DFT results

[r²SCAN+rVV10] near-interface Si dangling bond backed by three C, Al₂O₃ on 4H-SiC(0001), 0.8 Å into the 4H-SiC from interface 1, the Si face, (0001), of 4H-SiC against Al2O3, total charge 0, reaction: Si• + H2O → Si-OH + H (remark: one path at one site in one model; an end point may not be fully relaxed; more than one step, with one saddle converged; not checked against measurements): energy of the transition state with respect to the neutral dangling bond plus free H₂O = -0.17 eV